Calculated properties

| Crystal | Space group | Case | Functional | Remark | Result | experiment |
|---|---|---|---|---|---|---|
| wurtzite InP | - | neutral In on the P site, 36-atom cell, In-rich | DFT (PBE) | doubtful | energy of formation 2.01 eV | - |
| WMoSe4 | Pmma | sheet, 1 layer | r2SCAN+rVV10 | - | formation energy per atom -0.62 eV/atom | - |
| Sb2SeTe2 | R3m | Si substituting for Sb (next to 3 Se and 3 Te), 1 in 14 | PBE+D3(BJ) | doubtful | total magnetic moment per cell 0.429 Bohr magnetons; maximum atom-resolved spin moment 0.047 Bohr magnetons | - |
| (001) SnF2 surface | P4_12_12 | 8.5 Å film | DFT (PBE) | - | nearest-neighbor distance averaged over all atoms 2.100 Å; geometric slab thickness excluding atomic radii 7.108 Å; minimum distance between any two atoms 2.099 Å | - |
| (11-20) Al2Th surface | P6/mmm | 11.0 Å film | r2SCAN+rVV10 | - | surface energy per unit area 1.69 J m⁻² | - |
| GaInAsSb | Pm | neutral In vacancy (site 3 of 3), 24-atom cell | DFT (PBEsol) | - | mean outward displacement of first-shell atoms from the defect site -0.354 Å; maximum atomic displacement in the host lattice 0.583 Å | - |
| (10-10) InMg5 surface | P-62m | 4.8 Å film | r2SCAN meta-GGA | doubtful: it includes the strain energy of another functional's geometry | surface energy per unit area 0.82 J m⁻² | - |
| Al3PAs2 | Cm | - | GFN1-xTB (tight binding) | - | volume per atom 21.5 Å³/atom | - |
| Ga4ScAl3O12 | P1 | - | HSE06 hybrid DFT | - | theoretical band gap 5.01 eV | - |
| Cd3Se2Te | P3m1 | - | DFT (PBE) | doubtful: the gap is so narrow that the bands may be crossed or inverted | theoretical band gap 0.09 eV | - |
| GeSiO4 | P21 | (001) surface, 21.1 Å film | vdW-DF-C09 | - | VBM depth below vacuum 7.97 eV | - |
| In2GaAlO6 | R3 | Cd substituting for Ga, 1 in 4 | DFT (PBEsol) | - | substitution energy 4.08 eV | - |
| (0001) rhombohedral Sb surface | R-3m | 18.4 Å film | DFT (PBEsol) | - | work function Φ 4.31 eV | Sb (rhombohedral, R-3m): work function 4.55 eV |
| (110) 3C-SiC surface | F-43m | 9.2 Å film, hydrogen-capped | DFT (PBE) | - | electron affinity χ 3.10 eV | - |
| RhThSi3 | I4mm | - | r2SCAN+SOC | - | average DOS within approximately ±0.2 eV of the Fermi level 0.311 states/eV per atom | - |
| PbSrGe2O6 | P4/mmm | - | DFT (PBEsol) | - | volume per atom 11.2 Å³/atom | - |